film of monoclinic vanadium pentoxide (001) on zinc-blende boron nitride (110) / r2SCAN+rVV10 / work of separation 0.537 J/m^2 / shortest distance across the interface 1.51 Å / interfacial dipole 0.369 eV
tetragonal copper dialuminide (110) on a hexagonal BaAgSb(0001) substrate / r2SCAN+rVV10 with HSE06 band edges (remark: this method failed a lab check: a barrier's change between two metals on one substrate) / ΦBn 0.611 eV / ΦBp -0.256 eV
film of bct indium(001) on orthorhombic AuSn4(010) / r2SCAN+rVV10 / work of separation 0.836 J/m^2 / shortest distance across the interface 2.83 Å / contact potential Vc -0.336 eV
Fm-3m Ag(111) on R-3m PtCoO2(0001) / r2SCAN+rVV10 / work of separation 4.04 J/m^2 / shortest distance across the interface 2.82 Å / contact potential Vc -0.676 eV